Task: estimate the the study of adsorption in HSE06 (starting from r2SCAN's structures) result for the (001) surface of Hf4ZrC4 (I4/m).
Answer: HSE06 adsorption energy of CO -3.052 eV